Simulation summary

tetragonal PdRb₂H₄ [P4₂/mnm]
functional: DFT-r2SCAN
formation energy per atom: -0.35 eV/atom

cubic Ta₄Li₃CsS₁₂ [Im3̄]
functional: SCAN
remark: doubtful: it includes the strain energy of another functional's geometry
formation energy per atom: -1.11 eV/atom

tetragonal Sn₂IrRhBa [P4/nmm]
functional: r2SCAN-L
remark: doubtful: it includes the strain energy of another functional's geometry
formation energy per atom: -0.57 eV/atom

α-Rb₂Te [Pnma]
functional: PET-OMat-S (machine-learned potential)
formation energy per atom: -1.00 eV/atom

monoclinic Ta₄Mg₂Se₃S₅ [Pm]
functional: PET-MAD-S 1.6+D3(BJ) (machine-learned potential)
formation energy per atom: -1.31 eV/atom

orthorhombic Ga₂Al₂ZnPd₃Sr₂ [I2₁2₁2₁]
functional: r2SCAN+SOC
remark: doubtful: it includes the strain energy of another functional's geometry
formation energy per atom: -0.65 eV/atom

hexagonal In₂ZnIr [P6₃/mmc]
functional: DFT-PBEsol
formation energy per atom: -0.15 eV/atom

hexagonal Hf₄GePN₂ [P6̄m2]
functional: DFT-PBEsol
formation energy per atom: -1.39 eV/atom

Cs2TaBr4I2 [I4/mmm]
functional: DFT-r2SCAN
formation energy per atom: -1.52 eV/atom

monoclinic CrMo₂Nb₃C₂N₄ [Cm]
functional: PET-OMat-S (machine-learned potential)
formation energy per atom: -0.49 eV/atom

tetragonal In₃La₅ [I4/mcm]
functional: PET-OMat-S (machine-learned potential)
formation energy per atom: -0.43 eV/atom

NbMoC2 [P-62m]
functional: OFR2
formation energy per atom: -0.27 eV/atom

orthorhombic Cu₂SiSe₂S [Cmc2₁]
functional: PET-OMAD-S (machine-learned potential)
formation energy per atom: -0.34 eV/atom

tetragonal Ag₄PtPdY₆ [I4/mmm]
functional: DFT-PBEsol
formation energy per atom: -0.57 eV/atom

trigonal AlGa₄InAs₅N [P3]
functional: DFT-r2SCAN
formation energy per atom: -0.41 eV/atom

tetragonal Sn₄CdZnCu₆O₁₂ [I4mm]
functional: BEEF-vdW
remark: doubtful: it includes the strain energy of another functional's geometry
formation energy per atom: -0.79 eV/atom

monoclinic Zr₄S₅SeTe₂ [Pm], 2D slab, layer number N = 1
functional: mBEEF
remark: doubtful: it includes the strain energy of another functional's geometry
formation energy per atom: -1.50 eV/atom

tetragonal Cu₂PdAgHf₂ [I4/mmm]
functional: MACE-MPA-0 (machine-learned potential)
formation energy per atom: -0.30 eV/atom

monoclinic Al₂Ga₂B₂AsP₅ [C2]
functional: DFT-HSE06
formation energy per atom: -0.32 eV/atom

YS2 [P21/c]
functional: DFT-PBEsol
formation energy per atom: -1.86 eV/atom

hexagonal IrRu₃ [P6̄m2]
functional: DFT (LDA)
remark: doubtful: it includes the strain energy of another functional's geometry
formation energy per atom: -0.02 eV/atom

monoclinic Zn₂Ca₃As₄ [C2/m]
functional: DFT-HSE06
remark: doubtful: it includes the strain energy of another functional's geometry
formation energy per atom: -0.94 eV/atom

rhombohedral Pt₃NiPd₈Co₄ [R3m]
functional: PET-OMat-S (machine-learned potential)
formation energy per atom: -0.03 eV/atom

MgHg2S3 [Cmc21]
functional: DFT-r2SCAN
formation energy per atom: -0.68 eV/atom